PtPd₂Fe [Fmmm, No. 69] (spins antiparallel between neighbouring (001) planes) was studied in DFT-PBE, where its N(E) within ~0.4 eV of EF equals 0.992 states/eV per atom, its largest atomic spin magnetic moment equals 3.193 μB and its energy difference E − E(FM start) equals 18.35 meV per Fe atom.
MnCoNi [I4mm] was studied in DFT-PBEsol, where its N(E) within ~0.4 eV of EF equals 1.225 states/eV per atom and its largest atomic spin magnetic moment equals 2.135 μB.
Si₆C₅Ge [P3m1, No. 156] was studied in DFT-PBE, where its N(E) within ~0.4 eV of EF equals 0.141 states/eV per atom.
Within DFT-r2SCAN, MnP-type platinum monosilicide is found to have a N(E) within ~0.4 eV of EF of 0.228 states/eV per atom.
Within DFT-PBEsol, Al₁₀FeTa [P312, No. 149] is found to have a N(E) within ~0.4 eV of EF of 0.294 states/eV per atom.
Within DFT (LDA), Ga₈TaTi₄Sc [C2/m, No. 12] (uniaxial [001] strain of -2%) is found to have a N(E) within ~0.4 eV of EF of 0.677 states/eV per atom.
Within DFT-r2SCAN, Ni₆Pd₃Fe₂Mn [Pmm2, No. 25] is found to have a N(E) within ~0.4 eV of EF of 0.540 states/eV per atom, a spin polarization near the Fermi level of -47.27 % and a largest atomic spin magnetic moment of 3.748 μB.
W₃NbSe₅Te₃ [Cm, No. 8] (ε_biax = +3% in the (100) plane) was studied in r2SCAN+rVV10 (remark: doubtful), where its N(E) within ~0.4 eV of EF equals 0.267 states/eV per atom.
Ir₂RuTiO₈ [Pmmm, No. 47] (ε_biax = +1% in the (001) plane) was studied in DFT-PBE, where its N(E) within ~0.4 eV of EF equals 0.530 states/eV per atom, its ΔE vs. the undeformed cell equals 3.995 meV/atom and its average in-plane stress (tensile positive) equals 5.893 GPa.
Within GFN1-xTB (tight binding), Mo₂WNbS₈ [Cm, No. 8] (6 GPa) is found to have a N(E) within ~0.4 eV of EF of 0.311 states/eV per atom.
Within rev-vdW-DF2, MoTe2 [P21/m] is found to have a N(E) within ~0.4 eV of EF of 0.367 states/eV per atom.
Au2Ni2Pd2InGe [P3m1] (at 6 GPa) was studied in LAK (remark: doubtful), where its N(E) within ~0.4 eV of EF equals 0.665 states/eV per atom.
Si₈C₇Ge [P3m1, No. 156] was studied in rev-vdW-DF2, where its N(E) within ~0.4 eV of EF equals 0.117 states/eV per atom.
Within DFT-r2SCAN, ordered Hf₀.₅Ti₀.₅N [C2/m, No. 12] (C2/m-ordered) is found to have a N(E) within ~0.4 eV of EF of 0.379 states/eV per atom.
Cu2TeSe [P-6m2] (at 6 GPa) was studied in DFT-PBE, where its N(E) within ~0.4 eV of EF equals 0.344 states/eV per atom.
Within DFT-PBE, pyrite cobalt disulphide (4.5 GPa) is found to have a N(E) within ~0.4 eV of EF of 0.744 states/eV per atom.
Within DFT-PBE, LiPrTl2 [R-3m] (-2.4% biaxial strain in the (10-10) plane) is found to have a N(E) within ~0.4 eV of EF of 1.621 states/eV per atom, a largest atomic spin magnetic moment of 2.138 μB, a ΔE vs. the undeformed cell of 26.82 meV/atom and an average in-plane stress (tensile positive) of -1.290 GPa.
Within DFT-PBE, ZrWGe2 [Pmmn] is found to have a N(E) within ~0.4 eV of EF of 0.516 states/eV per atom.
PbSi₅C₂Ge₄ [Pm, No. 6] (cell parameters taken from SnSi₅C₂Ge₄) was studied in LAK (remark: doubtful), where its N(E) within ~0.4 eV of EF equals 0.198 states/eV per atom.
TaGeSi [P2, No. 3] (8 GPa) was studied in SCAN, where its N(E) within ~0.4 eV of EF equals 0.321 states/eV per atom.
Within rev-vdW-DF2, Ta₂VC₃ [P3̄m1, No. 164] (cell parameters taken from HfTa₂C₃) is found to have a N(E) within ~0.4 eV of EF of 0.459 states/eV per atom.
Pb₄AgSe₄S₄ [R3m, No. 160] was studied in DFT-PBE, where its N(E) within ~0.4 eV of EF equals 0.498 states/eV per atom.
Mn₃W₂Si [P6₃/mmc, No. 194] (in the ferromagnetic phase) was studied in AM05, where its N(E) within ~0.4 eV of EF equals 1.087 states/eV per atom, its spin polarization near the Fermi level equals 31.67 % and its largest atomic spin magnetic moment equals 1.222 μB.
Within DFT-r2SCAN, W₅Ge₃ [P6₃/mcm, No. 193] (ε_biax = -0.5% in the (101̄0) plane) is found to have a N(E) within ~0.4 eV of EF of 0.653 states/eV per atom.
MoWCr₂N₄ [P3m1, No. 156] was studied in DFT-PBE, where its N(E) within ~0.4 eV of EF equals 0.594 states/eV per atom.
W₃NbS₈ [P6̄m2, No. 187] was studied in GFN1-xTB (tight binding) (remark: doubtful: the average over energy may be far from the value at the Fermi level itself, and can even change the other way), where its N(E) within ~0.4 eV of EF equals 0.263 states/eV per atom.
Within DFT-PBEsol, Fe₆LiGe₃Si [R3m, No. 160] (uniaxial [0001] strain of -2.4%) is found to have a N(E) within ~0.4 eV of EF of 0.782 states/eV per atom, a spin polarization near the Fermi level of -43.33 % and a largest atomic spin magnetic moment of 1.768 μB.
MoCrN₂ [Cm, No. 8] was studied in DFT-PBEsol (remark: doubtful: the cells may differ in a second way, such as a distortion that only some of them made, so their differences needn't come from the stated change), where its N(E) within ~0.4 eV of EF equals 0.537 states/eV per atom.
Ba2LaCu2TaO8 [P4/mmm] was studied in DFT-r2SCAN (remark: doubtful), where its N(E) within ~0.4 eV of EF equals 0.134 states/eV per atom.
Within PW91, orthorhombic molybdenum hemicarbide (uniaxial [100] strain of +3%) is found to have a N(E) within ~0.4 eV of EF of 0.623 states/eV per atom.
GaAl11 [Amm2] was studied in DFT-r2SCAN, where its N(E) within ~0.4 eV of EF equals 0.361 states/eV per atom.
Within DFT-PBE, VHfSe₄ [P3̄m1, No. 164] (ε_biax = -1% in the (0001) plane) is found to have a N(E) within ~0.4 eV of EF of 0.442 states/eV per atom, a spin polarization near the Fermi level of 58.81 % and a largest atomic spin magnetic moment of 1.520 μB.